amorphous Bi55Nb21Te24 oxide
functional: r2SCAN with HSE06's shift
remark: a learned potential made the glass
calculated Tauc-plot optical bandgap: 3.51 eV
n (λ = 633 nm): 2.342

amorphous As18Sb13Te56.6Se12.4
functional: a learned potential
mass per unit volume: 5.555 g/cm3
atomic number density ρ_0: 30.05 atoms/nm³
mean number of nearest neighbours per atom: 2.64

amorphous Sn50Al40Ge10 oxide
functional: r2SCAN with HSE06's shift
remark: a learned potential made the glass
n (λ = 633 nm): 1.912

a-Al26.7Y8.6Si3.9O60.8
functional: r2SCAN+rVV10
remark: a learned potential made the glass
density (d): 3.531 g/cm3
E: 123 GPa
mean cation coordination number: 4.81
mean bond distance: 1.942 Å
formation energy: -3.34 eV atom⁻¹